DFT results

rev-vdW-DF2 predicts that NiCp2 adsorbed on bare cubic TaN(100), distorted (coverage 0.65 × 10¹⁴ cm⁻², molecular state) (remark: partly dissociated, with a bond stretched by over 18%; the thin slab distorts; the surface is metastable, as it has a lower form) has a shortest bond from adsorbate Ni to surface Ta of 2.60 Å.